Computed values

Crystal, Space group, Functional, Density of states within about 0.4 eV of the Fermi level [states/eV per atom]
BiCu₂Ca₂Sb, "P4̄m2, No. 115", BEEF-vdW, 0.072